| compound | symmetry | case | method | remark | isotropic hyperfine constant a(²⁹Si) [MHz] | silicon-29 dipolar hyperfine coupling constant (A∥ − A_iso)/2 [MHz] |
|---|---|---|---|---|---|---|
| diamond cubic Si | Fd-3m | Se on Si's site next to a vacancy of Si, charge -1, spin 1/2, about Cs symmetry, nucleus: Si with 4 Si at 2.36 to 2.38 Å, 6.22 Å from the atom with the most spin, mean of 2 alike | r2SCAN on HSE06 geometries | sensitive to the k-mesh; rough, as it's sensitive to the k-mesh; the isotropic part lacks core polarization | -16.1 | -1.88 |